{"compound": "CuMgO₂", "space_group": "Cmme, no. 67", "method": "rev-vdW-DF2", "density of states within about 0.2 eV of the Fermi energy [states/eV per atom]": 0.252}
{"compound": "AlAuSe₂", "space_group": "I-42d, no. 122", "method": "HSE06", "theoretical E_gap [eV]": 1.15}
{"compound": "Rb2Ag2TiSe4", "space_group": "C222", "method": "r2SCAN+D3(BJ)", "mean clamped-ion dielectric constant": 5.099, "isotropically averaged refractive index n(λ → ∞)": 2.258}
{"compound": "CuGaSe2", "space_group": "P3m1", "system": "on the lattice of CuInSe2", "method": "r²SCAN", "density of states within about 0.2 eV of the Fermi energy [states/eV per atom]": 0.182}